Computed values

crystal, symmetry, system, theory, remark, result
amorphous InGaZnO4 of low density (4.75 g/cm³), -, "Ga atom (with a share of the trapped electrons; neighbours O at 1.82, 1.85 and 1.87 Å; nearest metal In at 2.62 Å; 1.87 Å from the defect) at an O vacancy (charge 0; the missing O was bonded to 2 In and 1 Ga; nearest metals Ga at 1.9 Å, In at 1.9 Å, In at 2.4 Å, Zn at 3.3 Å and Zn at 3.4 Å)", r2SCAN ΔSCF, not checked against measurements; a learned potential made the glass; the structure isn't a minimum in HSE06, core-level Ga 2p binding-energy shift (relative to its element's mean in the defect-free film) -0.64 eV
monoclinic HfO2, P21/c, "Mn on Hf's site, net spin 5 μB at charge +2 and 4 μB at charge +1", HSE06, the spin is unsure; the host also self-traps holes; such energies were too low in their lab check, vertical photoionization energy (hole release from charge +2) 1.29 eV